Simulation summary

Compound; Space group; Functional; Remark; Energy of mixing from GaPO4 and AlPO4 in the P3121 structure [meV/atom]
monoclinic Al2GaP3O12; C2; LAK; doubtful: it includes the strain energy of another functional's geometry; 0.378